First-principles data

Formula  System  Method  Remark  Result
a-HfOF2  ligand transfer F* + SiCl4 → Cl* + SiFCl3, which hands Cl to a top Hf atom (originally bonded to 6 F), 1.39 nm² cell  transition-state theory on HSE06-D3(BJ)//r²SCAN+rVV10  r2SCAN+rVV10 missed its lab check on barriers; a higher saddle may lie on the way; one site of one small amorphous model  log10 of the reaction rate per free site (s⁻¹) from the gas at 1 Torr and 150 °C -3.6; log10 of the reaction rate per free site (s⁻¹) from the gas at 1 Torr and 250 °C -2.8; log10 of the reaction rate per free site (s⁻¹) from the gas at 1 Torr and 350 °C -2.2; lg(k/s⁻¹) at 150 °C, reactant already adsorbed 0.4; lg(k/s⁻¹) at 250 °C, reactant already adsorbed 2.6; lg(k/s⁻¹) at 350 °C, reactant already adsorbed 4.1
hydroxylated α-cristobalite SiO2(101) with 4.9 single silanols per nm²  reaction O-H* + AlMe2Cl → O-AlMeCl* + CH4 (first ligand exchange), 1.63 nm² cell  transition-state theory on ωB97M-V//r²SCAN+rVV10 with a CCSD(T) cluster correction  r2SCAN+rVV10 missed its lab check on barriers  log10 of the reaction rate per free site in s⁻¹ from the gas at 1 Torr and 400 °C 4.6; common logarithm of the rate constant in s⁻¹ for the adsorbed reactant to cross the barrier at 100 °C 3.3; common logarithm of the rate constant in s⁻¹ for the adsorbed reactant to cross the barrier at 200 °C 5.4; common logarithm of the rate constant in s⁻¹ for the adsorbed reactant to cross the barrier at 300 °C 6.8; common logarithm of the rate constant in s⁻¹ for the adsorbed reactant to cross the barrier at 400 °C 7.8
H-covered Si(001)-2×1  reaction PH3(g) + H* → PH2* + H2(g) (exchange with a surface group; the two bonds swap partners) at a surface Ge atom next to Si, 2.36 nm² cell  transition-state theory on rev-vdW-DF2//r²SCAN+rVV10  not checked against measurements  log10 of the reaction rate per free site in s⁻¹ from the gas at 1 Torr and 400 °C -10.1; log10 of the reaction rate per free site in s⁻¹ from the gas at 1 Torr and 600 °C -7.0; log10 of the reaction rate per free site in s⁻¹ from the gas at 1 Torr and 800 °C -5.0; log10 of the reaction rate per free site in s⁻¹ from the gas at 1 Torr and 1000 °C -3.6
H-terminated Si(001)-(2×1) with nonrebonded SB steps  reaction Si2H6(g) + H* → Si2H5* + H2(g) (exchange with a surface group; the molecule's Si atom gives one of its own H atoms to the leaving group, and takes the surface's) at a surface Si atom at a step's edge, 4.73 nm² cell  transition-state theory on ωB97M-V//r²SCAN+rVV10 with a CCSD(T) cluster correction  not checked against measurements  log10 of the reaction rate per free site in s⁻¹ from the gas at 1 Torr and 400 °C -10.5; log10 of the reaction rate per free site in s⁻¹ from the gas at 1 Torr and 600 °C -7.1; log10 of the reaction rate per free site in s⁻¹ from the gas at 1 Torr and 800 °C -4.9; log10 of the reaction rate per free site in s⁻¹ from the gas at 1 Torr and 1000 °C -3.4; common logarithm of the rate constant in s⁻¹ for the adsorbed reactant to cross the barrier at 400 °C -3.0; common logarithm of the rate constant in s⁻¹ for the adsorbed reactant to cross the barrier at 600 °C 0.8
bare amorphous HfO2  etch step PF3(g) → F (on 1 Hf) + PF2 (on 1 O) (PF3 breaking its P-F bond), 1.19 nm² cell  transition-state theory on RPBE//r²SCAN+rVV10  not checked against measurements; a lower path may exist; one patch of a glass that a learned potential made  log10 of the reaction rate per free site (s⁻¹) from the gas at 1 Torr and 600 °C -1.0
H-passivated 4H-SiC(0001)  reaction SiH3(g) + H* → SiH4(g) (abstraction by a radical) at a surface Si atom, 0.98 nm² cell  transition-state theory on HSE06-D3(BJ)//r²SCAN+rVV10 with a CCSD(T) cluster correction  r2SCAN+rVV10 missed its lab check on barriers; a barrierless path may exist  log10 of the reaction rate per free site in s⁻¹ from the gas at 1 Torr and 1100 °C 4.5
H-covered InP(001)-2×2  reaction Zn(C2H5)2(g) + H* → ZnC2H5* + C2H6(g) (exchange with a surface group; the molecule's C atom bonds to the surface group's H atom, and the rest of the molecule stays on the surface) at a surface P atom, one H on each dimer, 1.39 nm² cell  transition-state theory on r²SCAN+rVV10  not checked against measurements  log10 of the reaction rate per free site in s⁻¹ from the gas at 1 Torr and 400 °C -0.7; log10 of the reaction rate per free site in s⁻¹ from the gas at 1 Torr and 550 °C -0.4; log10 of the reaction rate per free site in s⁻¹ from the gas at 1 Torr and 700 °C -0.1; common logarithm of the rate constant in s⁻¹ for the adsorbed reactant to cross the barrier at 400 °C 5.7; common logarithm of the rate constant in s⁻¹ for the adsorbed reactant to cross the barrier at 550 °C 7.0; common logarithm of the rate constant in s⁻¹ for the adsorbed reactant to cross the barrier at 700 °C 7.8
slab of Ge(111) whose top-layer atoms are each capped with one H  etch step (*Ge)SiHF2 + H2O(g) → *GeH + SiHF2(OH)(g) (H2O breaking the last Si-Ge back bond), 1.25 nm² cell  transition-state theory on HSE06-D3(BJ)//r²SCAN+rVV10 with a CCSD(T) cluster correction  r2SCAN+rVV10 missed its lab check on barriers  log10 of the reaction rate per free site in s⁻¹ from the gas phase at 1 Torr and 25 °C -16.5; log10 of the reaction rate per free site in s⁻¹ from the gas phase at 1 Torr and 250 °C -8.7; log10 of the reaction rate per free site in s⁻¹ from the gas phase at 1 Torr and 600 °C -4.5; log10 of the rate constant in s⁻¹ for passage from the adsorbed state through the TS at 25 °C -8.4
CoCl2(10-14)  ligand transfer Cl* + HCOOH → HCOO* + HCl, which hands HCOO to a top Co atom (originally bonded to 5 Cl), 1.49 nm² cell  transition-state theory on RPBE//r²SCAN+rVV10  r2SCAN+rVV10 missed its lab check on barriers; the products lie above the transition state  log10 of the reaction rate per free site (s⁻¹) from the gas at 1 Torr and 150 °C -9.6; log10 of the reaction rate per free site (s⁻¹) from the gas at 1 Torr and 250 °C -7.6; log10 of the reaction rate per free site (s⁻¹) from the gas at 1 Torr and 350 °C -6.2; lg(k/s⁻¹) at 150 °C, reactant already adsorbed 0.0; lg(k/s⁻¹) at 250 °C, reactant already adsorbed 2.4; lg(k/s⁻¹) at 350 °C, reactant already adsorbed 4.0
GaAs(110), with one OH on each top Ga and one H on each top As  etch step *AsH + HF(g) → F (on 1 Ga) + *AsH-H (HF splitting its H-F bond), 1.35 nm² cell  transition-state theory on r²SCAN+rVV10  not checked against measurements; a higher saddle may lie on the way; the surface is metastable, as it has a lower form  log10 of the reaction rate per free site (s⁻¹) from the gas at 1 Torr and 250 °C -4.9; log10 of the reaction rate per free site (s⁻¹) from the gas at 1 Torr and 600 °C -2.1; lg(k/s⁻¹) at 25 °C, reactant already adsorbed -14.4; lg(k/s⁻¹) at 250 °C, reactant already adsorbed -3.0; lg(k/s⁻¹) at 600 °C, reactant already adsorbed 3.1
β-Si3N4(0001) with 6.0 NH2 and 6.0 NH per nm²  etch step (*N)2(*NH)TiF + H2O(g) → (*N)2TiF(OH)···*NH2 (H2O adding across the Ti-N back bond (to *NH); Ti in place of the reacting Si atom), 1.50 nm² cell  transition-state theory on r²SCAN+rVV10  this method missed its lab check on barriers  log10 of the reaction rate per free site in s⁻¹ from the gas phase at 1 Torr and 25 °C 0.5; log10 of the reaction rate per free site in s⁻¹ from the gas phase at 1 Torr and 250 °C 1.0; log10 of the reaction rate per free site in s⁻¹ from the gas phase at 1 Torr and 600 °C 1.3; log10 of the rate constant in s⁻¹ for passage from the adsorbed state through the TS at 25 °C 2.2; log10 of the rate constant in s⁻¹ for passage from the adsorbed state through the TS at 250 °C 6.1; log10 of the rate constant in s⁻¹ for passage from the adsorbed state through the TS at 600 °C 8.2
AlN(0001), with NH2 on three in four of the top Al atoms and NH3 on the rest  etch step *Al + *NH2 + HI(g) → *Al-I + NH3(g) (HI turning NH2 into NH3), 1.00 nm² cell  transition-state theory on RPBE//r²SCAN+rVV10  not checked against measurements; a higher saddle may lie on the way; the polar slab has an unscreened field; the products lie above the transition state; the saddle covers only a later part of the step; the saddle may be that of another motion  log10 of the reaction rate per free site in s⁻¹ from the gas phase at 1 Torr and 25 °C -1.2; log10 of the reaction rate per free site in s⁻¹ from the gas phase at 1 Torr and 250 °C 0.2; log10 of the reaction rate per free site in s⁻¹ from the gas phase at 1 Torr and 600 °C 0.9; log10(k/s⁻¹) for barrier crossing from the start of the reaction path at 25 °C 7.9